Calculated properties

Q: What does HSE06 give for a C_i center in GaAs (charge 0, spin 1, about Cs symmetry, nucleus: C with 1 As at 1.84 Å and 2 Ga at 1.97 Å, part of the defect and with the most spin)?
A: The smallest-magnitude principal value of the ¹³C hyperfine tensor is 7.24 MHz, the principal ¹³C hyperfine coupling constant of intermediate magnitude is 20.3 MHz, the largest-magnitude principal value of the ¹³C hyperfine tensor is 101 MHz and the core polarisation term of the ¹³C isotropic HFCC is -41.1 MHz.